DFT results

PET-MAD-S 1.6 (machine-learned potential) predicts that Ag2GeS2Te in Cmc21 has a V/N of 25.3 A^3/atom. r²SCAN+D3(BJ)-ATM gives trigonal Sn3GeS2Se6 in P3m1, trigonal (uniaxial [1-100] strain of +2.4%) a V/N of 25.1 A^3/atom. DFT (PBEsol) predicts that trigonal Cr6O in P-31m, trigonal has a V/N of 10.6 A^3/atom. DFT (r2SCAN) predicts that tetragonal ThNBr in P4/nmm, tetragonal (remark: doubtful: it relaxed to a cell whose proportions differ from the given one's by over 8%) has a V/N of 22.5 A^3/atom. DFT (PBEsol) gives orthorhombic IrAl5 in Pmmm, orthorhombic (+2.4% (010) biaxial strain) a V/N of 15.3 A^3/atom. MACE-MPA-0 (machine-learned potential) predicts that trigonal MoVRuC in P-3m1, trigonal has a V/N of 12.2 A^3/atom. PET-OMAD-S+D3(BJ) (machine-learned potential) gives tetragonal InGaAl2Sb4 in P-4m2, tetragonal (external pressure of 2 GPa) a V/N of 28.2 A^3/atom. DFT (PBEsol) gives cubic Ba2TiSnO6 in Fm-3m, cubic a V/N of 13.3 A^3/atom. PET-MAD-S 1.6 (machine-learned potential) gives Cs2AcLaSe2S2 in P2/m a V/N of 35.3 A^3/atom. DFT (PBEsol) gives orthorhombic SrCaMg4Zn2Sn2 in Amm2, orthorhombic a V/N of 24.5 A^3/atom. DFT (PBEsol) predicts that Ti4CrC4 in I4/m has a V/N of 10.6 A^3/atom. BLYP gives AgPt5 in C2/m a V/N of 17.0 A^3/atom.